compound  system  theory  remark  percolation threshold energy for long-range hopping above the most stable site, charge state +1 [eV]
interstitial H in amorphous In2O3 (in cells of 150 atoms)  150-atom sample no. 5  HISS  a learned potential made the glass; the activation energy is too high, to judge by measurements on In-Ga-Zn oxides  1.23